Pt5RuHf2 (Pbam) by r2SCAN => volume-normalised absorption cross-section of a small spherical particle in water over 400–700 nm 7.5 μm²/μm³, volume-normalised absorption cross-section of a small spherical particle in water over 700–1350 nm 4.4 μm²/μm³
AlNi3Sc3 (Cmcm) by r2SCAN => volume-normalised absorption cross-section of a small spherical particle in water over 400–700 nm 18 μm²/μm³, volume-normalised absorption cross-section of a small spherical particle in water over 700–1350 nm 5.9 μm²/μm³
Zn2Pt2YSr (P-3m1) by r2SCAN => volume-normalised absorption cross-section of a small spherical particle in water over 400–700 nm 22 μm²/μm³, volume-normalised absorption cross-section of a small spherical particle in water over 700–1350 nm 6.3 μm²/μm³
RhIn3 (Pnma) by r2SCAN => volume-normalised absorption cross-section of a small spherical particle in water over 400–700 nm 13 μm²/μm³, volume-normalised absorption cross-section of a small spherical particle in water over 700–1350 nm 5.3 μm²/μm³
Ni9MnSc2 (P4/mmm) by r2SCAN => volume-normalised absorption cross-section of a small spherical particle in water over 400–700 nm 11 μm²/μm³, volume-normalised absorption cross-section of a small spherical particle in water over 700–1350 nm 4.2 μm²/μm³
ordered CoGa0.5Al0.5 (P4/mmm) by r2SCAN => volume-normalised absorption cross-section of a small spherical particle in water over 400–700 nm 20 μm²/μm³, volume-normalised absorption cross-section of a small spherical particle in water over 700–1350 nm 6.6 μm²/μm³
Bi2SnPt2 (P21/m) by r2SCAN+rVV10 => volume-normalised absorption cross-section of a small spherical particle in water over 400–700 nm 16 μm²/μm³, volume-normalised absorption cross-section of a small spherical particle in water over 700–1350 nm 4.6 μm²/μm³
laitakarite (Bi4Se3) by r2SCAN+rVV10 => volume-normalised absorption cross-section of a small spherical particle in water over 400–700 nm 7.8 μm²/μm³, volume-normalised absorption cross-section of a small spherical particle in water over 700–1350 nm 3.5 μm²/μm³
MgIn2As2 (P63/mmc) by r2SCAN => volume-normalised absorption cross-section of a small spherical particle in water over 400–700 nm 5.2 μm²/μm³, volume-normalised absorption cross-section of a small spherical particle in water over 700–1350 nm 0.63 μm²/μm³
ZnPt8 (I4/mmm) by r2SCAN => volume-normalised absorption cross-section of a small spherical particle in water over 400–700 nm 13 μm²/μm³, volume-normalised absorption cross-section of a small spherical particle in water over 700–1350 nm 2.5 μm²/μm³
SnZnAg2 (P4/mmm) by r2SCAN => volume-normalised absorption cross-section of a small spherical particle in water over 400–700 nm 12 μm²/μm³, volume-normalised absorption cross-section of a small spherical particle in water over 700–1350 nm 2.3 μm²/μm³
Al4ZnIr5 (P4/mmm) by r2SCAN => volume-normalised absorption cross-section of a small spherical particle in water over 400–700 nm 16 μm²/μm³, volume-normalised absorption cross-section of a small spherical particle in water over 700–1350 nm 7.4 μm²/μm³
Sn6Ni4Sc (I-42m) by r2SCAN => volume-normalised absorption cross-section of a small spherical particle in water over 400–700 nm 13 μm²/μm³, volume-normalised absorption cross-section of a small spherical particle in water over 700–1350 nm 6.1 μm²/μm³
AuZrHfN (Cmcm) by r2SCAN => volume-normalised absorption cross-section of a small spherical particle in water over 400–700 nm 17 μm²/μm³, volume-normalised absorption cross-section of a small spherical particle in water over 700–1350 nm 4.4 μm²/μm³
GaLiGe (P63mc) by r2SCAN => volume-normalised absorption cross-section of a small spherical particle in water over 400–700 nm 4.4 μm²/μm³, volume-normalised absorption cross-section of a small spherical particle in water over 700–1350 nm 0.94 μm²/μm³
GaAu3Ba4 (Pmm2) by r2SCAN => volume-normalised absorption cross-section of a small spherical particle in water over 400–700 nm 35 μm²/μm³, volume-normalised absorption cross-section of a small spherical particle in water over 700–1350 nm 9.0 μm²/μm³
Sn3Sr7N2 (Cmmm) by r2SCAN => volume-normalised absorption cross-section of a small spherical particle in water over 400–700 nm 13 μm²/μm³, volume-normalised absorption cross-section of a small spherical particle in water over 700–1350 nm 4.1 μm²/μm³
In12CuCa4 (Im-3m) by r2SCAN => volume-normalised absorption cross-section of a small spherical particle in water over 400–700 nm 13 μm²/μm³, volume-normalised absorption cross-section of a small spherical particle in water over 700–1350 nm 2.0 μm²/μm³
La7GeBi2N2 (I4/mmm) by r2SCAN+rVV10 => volume-normalised absorption cross-section of a small spherical particle in water over 400–700 nm 14 μm²/μm³, volume-normalised absorption cross-section of a small spherical particle in water over 700–1350 nm 11 μm²/μm³
Al2Ag9Sr (I41/amd) by r2SCAN => volume-normalised absorption cross-section of a small spherical particle in water over 400–700 nm 30 μm²/μm³, volume-normalised absorption cross-section of a small spherical particle in water over 700–1350 nm 1.6 μm²/μm³
AlPdPr (P-62m) by r2SCAN => volume-normalised absorption cross-section of a small spherical particle in water over 400–700 nm 17 μm²/μm³, volume-normalised absorption cross-section of a small spherical particle in water over 700–1350 nm 6.3 μm²/μm³
Y4C2Se (R-3m) by r2SCAN+rVV10 => volume-normalised absorption cross-section of a small spherical particle in water over 400–700 nm 14 μm²/μm³, volume-normalised absorption cross-section of a small spherical particle in water over 700–1350 nm 9.1 μm²/μm³
L21-AlTiNi2 by r2SCAN => volume-normalised absorption cross-section of a small spherical particle in water over 400–700 nm 10 μm²/μm³, volume-normalised absorption cross-section of a small spherical particle in water over 700–1350 nm 7.9 μm²/μm³
Rh3OsPa4 (Pmm2) by r2SCAN => volume-normalised absorption cross-section of a small spherical particle in water over 400–700 nm 9.7 μm²/μm³, volume-normalised absorption cross-section of a small spherical particle in water over 700–1350 nm 4.7 μm²/μm³
InPtLi2 (F-43m) by r2SCAN => volume-normalised absorption cross-section of a small spherical particle in water over 400–700 nm 37 μm²/μm³, volume-normalised absorption cross-section of a small spherical particle in water over 700–1350 nm 2.0 μm²/μm³
Rh2RuV (P4/mmm) by r2SCAN => volume-normalised absorption cross-section of a small spherical particle in water over 400–700 nm 5.5 μm²/μm³, volume-normalised absorption cross-section of a small spherical particle in water over 700–1350 nm 2.2 μm²/μm³
Sc4Pd2AgZn (R-3m) by r2SCAN => volume-normalised absorption cross-section of a small spherical particle in water over 400–700 nm 27 μm²/μm³, volume-normalised absorption cross-section of a small spherical particle in water over 700–1350 nm 9.0 μm²/μm³
Ba5P5I3 (C2/m) by r2SCAN+rVV10 => volume-normalised absorption cross-section of a small spherical particle in water over 400–700 nm 4.5 μm²/μm³, volume-normalised absorption cross-section of a small spherical particle in water over 700–1350 nm 1.8 μm²/μm³
Mg5La3 (Cmmm) by r2SCAN => volume-normalised absorption cross-section of a small spherical particle in water over 400–700 nm 20 μm²/μm³, volume-normalised absorption cross-section of a small spherical particle in water over 700–1350 nm 5.5 μm²/μm³
Zr2YCa3As6 (C2/m) by r2SCAN => volume-normalised absorption cross-section of a small spherical particle in water over 400–700 nm 18 μm²/μm³, volume-normalised absorption cross-section of a small spherical particle in water over 700–1350 nm 6.0 μm²/μm³
Au8PtPd2 (C2/m) by r2SCAN => volume-normalised absorption cross-section of a small spherical particle in water over 400–700 nm 21 μm²/μm³, volume-normalised absorption cross-section of a small spherical particle in water over 700–1350 nm 5.3 μm²/μm³
Ga3IrSc4 (P4/mmm) by r2SCAN => volume-normalised absorption cross-section of a small spherical particle in water over 400–700 nm 14 μm²/μm³, volume-normalised absorption cross-section of a small spherical particle in water over 700–1350 nm 3.5 μm²/μm³